Simulation summary

With LAK on r2SCAN geometries, we obtain for an O atom (bonded to 1 In, 1 Ga and 1 Zn; 3.51 Å from the defect) at interstitial H (charge -1; as a hydroxyl; nearest metals Zn at 2.4 Å, Ga at 2.5 Å, Ga at 2.5 Å, In at 2.7 Å and Zn at 3.2 Å) in InGaZnO4 in the amorphous phase (remark: such values missed their lab check; a learned potential made the glass; metals trap two of the electrons, and in HSE06 such forms are almost never as stable as charge +1; includes a lasting rearrangement of the glass) a quadrupole coupling C_Q of ¹⁷O of 4.11 MHz.